Calculated properties

compound  space group  system  method  remark  result
pristine GaN(10-10)  -  ordered monolayer of the carboxylic acid C5H10O2 (R-COOH → RCOO* + H*, R = butyl, H* on a surface anion), 2.43 molecules per nm², 2 per cell  BEEF-vdW on rev-vdW-DF2 geometries  this kind of calculation missed its lab check; such changes were mostly too negative  work function change upon coating (vacuum level shift, no band bending) -1.28 eV
GeS2 glass  -  one H2O molecule, at one cell's lowest site, centred 2.44 Å from the nearest atom of the undisturbed glass, closest contact O to Ge 1.91 Å  r2SCAN+rVV10  not checked against measurements; a learned potential made the glass; bonds of the glass change  insertion energy (from the gas phase, negative when bound) -0.64 eV; zero-point energy (ZPE) contribution to the energy of solution 0.05 eV
beryllium-doped wurtzite Zn0.67Mg0.33O (4.17% of cation sites)  -  stress-free, one quasi-random Zn30Mg16Be2O48 cell, single domain  HSE06  not checked against measurements  piezoelectric stress constant e33 1.31 C m⁻²; piezoelectric stress constant e31 -0.58 C m⁻²; piezoelectric stress constant e15 -0.42 C m⁻²; substrate-clamped piezoelectric coefficient (e31,f) -1.23 C m⁻²
gaseous CrO(NH2NH)(OH)Cl2  -  -  PW6B95-D3(BJ)//ωB97X-D3(BJ)  spin-contaminated; hybrids probably favor this open-shell state too much  relative energy of the triplet state (singlet taken as zero) 2.2 kJ/mol
gaseous GeH2(GeH3)  -  name: (germyl)dihydridogermanium  binary-encounter-Bethe (BEB) theory on Hartree-Fock orbitals with an ωB97M-V threshold  this method missed its lab check  maximum total electron-impact ionization cross section 9.33 Å²
first intermediate in the aqueous cleavage of the Ge-Ge bond of GeH(OH)2-GeH3 (a cluster model of germanium) by water (helped by NH3)  -  3 further explicit waters, etchant at 1 mol/L, associative path; at this point: adduct  ωB97M-V/SMD//B3LYP-D4  -  Wiberg bond index of the Ge–Ge bond to the leaving group 0.92; IAO net charge q(Ge) of the central atom 1.04 e; intrinsic atomic orbital (IAO) charge of the departing germanium 0.21 e
interstitial H near the interface of amorphous Al2O3 on bixbyite In2O3(001)  -  0.6 Å into the amorphous Al2O3 from interface 2, bonded to 1 O at charge +1, bonded to 2 Al at charge -1, Fermi level at the VBM of bixbyite In2O3, against H2 molecules  r2SCAN  one site in one model; its depth differs with its charge; not checked against measurements  formation energy, charge state -1 3.82 eV
monoclinic zirconia  P21/c, no. 14  Zr-site Bi (BiZr), charge 0, spin 1/2, about C1 symmetry  PBEsol on HSE06 geometries  this charge is never the stable one  total spin-up minus spin-down population of the Bi atoms 0.20 electrons; total spin-up minus spin-down population of the O atoms 0.76 electrons; total spin-up minus spin-down population of the Zr atoms 0.04 electrons
hexagonal lanthanum oxide  P-3m1, no. 164  La-site Sc (ScLa), charge 0  r2SCAN  such values missed their lab check, which had only other elements  initial-state La 3d core-level shift (CLS) in binding energy vs. pristine bulk, mean over 3 atoms 3.5 Å from the defect centre 0.04 eV; initial-state La 3d core-level shift (CLS) in binding energy vs. pristine bulk, mean over 5 atoms 3.9 Å from the defect centre 0.07 eV
rutile tin dioxide  -  Sn-site Ga (GaSn), charge +1, no free-carrier scattering, 1e20 defects/cm³  HSE06 (partly with r2SCAN force constants) + T-matrix and Boltzmann transport  the same calculation in r2SCAN missed its lab check on dopants that give free carriers  mean phonon-defect scattering rate at 1.5 THz (mass perturbation only) 0.13 ns⁻¹; mean phonon-defect scattering rate at 2 THz (mass perturbation only) 0.45 ns⁻¹; mean phonon-defect scattering rate at 3 THz (mass perturbation only) 3.0 ns⁻¹; mean phonon-defect scattering rate at 4 THz (mass perturbation only) 17 ns⁻¹; mean phonon-defect scattering rate at 6 THz (mass perturbation only) 31 ns⁻¹; mean phonon-defect scattering rate at 8 THz (mass perturbation only) 22 ns⁻¹
cubic gallium arsenide  -  As on the Ga site next to Ga-site Be (AsGa–BeGa), charge 0, spin 1/2, about Cs symmetry, nucleus: As with 1 Be at 2.29 Å, 2 Ga at 2.47 Å and 1 As at 2.54 Å, 4.31 Å from the atom with the most spin  PBEsol on HSE06 geometries  the isotropic part lacks core polarization; in a test radical the isotropic part was over 25% off the all-electron value  ⁷⁵As isotropic hfcc 84.5 MHz; b(⁷⁵As) (anisotropic hf term, A∥ = a + 2b) 52.7 MHz
the first intermediate in the aqueous cleavage of the Zr-O bond of Zr(OH)3-OZr(OH)3 (a cluster model of ZrO2) by H3PO4  -  2 further explicit waters, etchant at 1 mol/L, a path on which the metal first binds the new group; at this point: with the bond whole and a new group other than water on the metal  ωB97M-V/SMD//B3LYP-D4  -  Wiberg bond order between the central Zr and the leaving O 0.81; IAO net charge q(Zr) of the central atom 1.70 e; intrinsic atomic orbital (IAO) charge of the departing oxygen -0.81 e